First-principles data

Crystal  Symmetry  Case  Method  Remark  Result
orthorhombic Sc$_2$Pt$_3$Si$_2$  Pbam  r2SCAN structure, axes c < a < b  DFT-HSE06  -  ρ₀λ product along a (constant mean free path approximation) 147 ×10⁻¹⁶ Ω m²; (ρ₀λ)_b, constant mean free path 71.6 ×10⁻¹⁶ Ω m²; ρλ along the c axis at constant λ 48.2 ×10⁻¹⁶ Ω m²; ρλ product (constant mean free path, from the direction-averaged conductivity) 72.2 ×10⁻¹⁶ Ω m²
5-atom Ta cluster on the clean buckled-dimer Si(100)-p(2×2) surface  -  lowest form found, unreacted with the surface  rev-vdW-DF2  the same calculation in r2SCAN+rVV10 missed its lab check; an atom lies within the surface; a larger cell may hold a lower, longer shape; rests on an intact structure that is metastable against reacting with the surface; a cluster reacted with the surface in this method; the flat form isn't level  formation energy per atom with respect to bulk metal 1.16 eV; cluster binding energy per atom with respect to atoms in vacuum (> 0 if bound) 7.10 eV; energy to split into supported clusters of 3 and 2 atoms 2.06 eV
a-SiO$_2$ with a surface OH coverage of 4.1 per nm²  -  reaction [C11H19O2]* + RuO4 → [C11H19O2]O2RuO2* at a full inhibitor layer of 2,2,6,6-tetramethyl-3,5-heptanedione (enol) (bound by Hthd + OH* → C11H19O2* + H2O; 1.4 per nm²), 1.45 nm² cell  rev-vdW-DF2//r2SCAN+rVV10  not checked against measurements; one patch of a glass that a learned potential made; the reference layer relaxed to a lower form; the slab has a lower form  transition-state level, with the zero of energy at the separated reactants 0.22 eV; activation barrier relative to the adsorbed state 0.56 eV; reaction energy from the separated reactants to the adsorbed products -0.87 eV
regular Ga-O bond near the interface of amorphous Al2O3 on β-Ga2O3(-201)  -  1.8 Å into the β-Ga2O3 from interface 1, total charge 0, reaction: Ga-O + H2 → Ga-H + H-O  HSE06 + transition-state theory with a kT/h prefactor  one path at one site in one model; the reactants have a lower arrangement; not checked against measurements  lg(k$_f$/s⁻¹), ZPE-corrected, at 125 °C -0.9; lg(k$_f$/s⁻¹), ZPE-corrected, at 400 °C 5.0
non-crystalline InGaZnO$_4$  -  O atom (bonded to 3 In; 3.78 Å from the defect) at interstitial H (charge -1; as H on metal; nearest metals In at 1.8 Å, In at 1.8 Å, Ga at 2.7 Å, Ga at 3.1 Å and In at 3.2 Å)  DFT-r2SCAN  such values missed their lab check; a learned potential made the glass; usually not the lowest form at this charge  C_Q (e²qQ/h) of ¹⁷O 5.22 MHz; EFG tensor asymmetry 0.25
cubic Rh  Fm$\bar{3}$m  hop of a single Cr impurity into an adjacent Rh vacancy, 2.69 Å jump with fractional vector 0, 0.5, 0.5  RPBE + a wind-force scattering model  the same calculation in r2SCAN missed its lab check; the calculated sign isn't robust; its sign is often wrong in transition metals  K (= Z*$_w$·ρ, j ∥ jump direction, negative along the electron flow) 20 uOhm cm
La on Zr's site in a stack of orthorhombic Hf0.5Zr0.5O2 between W(001) electrodes with 6.0 more O per nm²  -  8.0 Å from the electrode's outer plane at interface 1, in the orthorhombic Hf0.5Zr0.5O2, at a site bonded to 7 O, 7.5×10¹³ per cm²  DFT-HSE06  one site in one model; a hybrid's energy for a metal is a doubtful reference; not checked against measurements  formation energy at the electrode Fermi level, referenced to dhcp La and hcp Zr 0.84 eV
an isolated pair of neutral Li and Pt atoms  -  lowest electronic state found, relative to the separate atoms  scalar-relativistic Hartree-Fock  not checked against measurements  pair interaction energy at an interatomic distance of 0.125 Å 9658.5 eV; pair interaction energy at an interatomic distance of 0.15 Å 6858.0 eV; pair interaction energy at an interatomic distance of 0.2 Å 3785.1 eV; pair interaction energy at an interatomic distance of 0.25 Å 2312.6 eV; pair interaction energy at an interatomic distance of 0.3 Å 1519.7 eV; pair interaction energy at an interatomic distance of 0.35 Å 1041.3 eV
gas-phase dissociative ionization e⁻ + HfCl4(NCMe) → HfCl4⁺ + MeCN + 2 e⁻  -  NCMe: acetonitrile  B2GP-PLYP-D3(BJ)//ωB97X-D3(BJ)  not checked against measurements  thermochemical threshold at 0 K 12.22 eV
hafnon (HfSiO$_4$)  -  B$_{Si}$ center, charge 0, spin 1/2, about Cs symmetry, nucleus: Hf with 8 O at 2.08 to 2.37 Å, 2.37 Å from the atom with the most spin  DFT-HSE06  the isotropic part lacks core polarization  isotropic component of the ¹⁷⁷Hf hyperfine tensor -9.99 MHz; b(¹⁷⁷Hf) in A∥ = a + 2b -0.49 MHz
amorphous Si$_3$N$_4$ surface with 4.3 NH$_2$ nm⁻² and 4.3 NH nm⁻²  -  (cyclopentadienyl)tris(dimethylamido)hafnium adsorbed on a full inhibitor layer of 2,2,6,6-tetramethyl-3,5-heptanedione (enol) (bound by Hthd + NH2* → C11H19O2* + NH3; 1.7 per nm²), less one molecule per cell,, 1.16 nm² cell  transition-state theory on rev-vdW-DF2//r2SCAN+rVV10  not checked against measurements; one patch of a glass that a learned potential made; the reference layer relaxed to a lower form; the slab has a lower form; with estimated vibrations  Arrhenius parameter E$_a$ of molecular desorption at 250 °C 0.71 eV; log10 k$_{des}$ (k$_{des}$ in s⁻¹) for desorption of the intact molecule at 150 °C 10.6; log10 k$_{des}$ (k$_{des}$ in s⁻¹) for desorption of the intact molecule at 250 °C 12.3
Al-for-Ni substitution at the CSL interface of NiAl(110) and 3C-SiC(111) (Si-terminated)  -  substituting for Ni 1.1 Å from the interface plane, one antisite atom per 1.16 nm², matched at 10:14 surface cells, rotated by 10.9°, SiC strained by 1.4% and -0.6%  DFT-r2SCAN  not checked against measurements; an idealized interface, with no sites tried inside the SiC  energy of the segregated solute minus that of the solute on a substitutional site in bulk NiAl -0.65 eV